compound  case  method  remark  result
gaseous Zr(SMe)4  name: tetrakis(methanethiolato)zirconium  r2SCAN-D4//ωB97X-D3(BJ)  not checked against measurements  vertical ionization energy 8.12 eV; AIE 7.85 eV; vertical electron affinity (VEA) 0.68 eV; adiabatic electron affinity 1.23 eV; vertical detachment energy of the anion 1.43 eV
gas-phase dissociation Mo(CNMe) → Mo + CNMe  CNMe: methyl isocyanide  B2GP-PLYP-D3(BJ)//ωB97X-D3(BJ)  not checked against measurements; a ground state's spin is unsure; spin-contaminated  D_0 0.63 eV
CH3N_ad → CH2N_ad + H_ad on TiSi2(021) (C49 phase, Si termination, axes b > c > a)  -  rev-vdW-DF2  this method missed its lab check  Ea from the adsorbed reactant 0.92 eV
amorphous oxide with a metal composition of In:Ga:Zn = 4:2:3  O atom (bonded to 3 In and 1 Zn at 2.06 to 2.20 Å), melt-quench model no. 5, without defects  LAK on r2SCAN geometries  such values missed their lab check; a learned potential made the glass  C_Q(¹⁷O) -0.97 MHz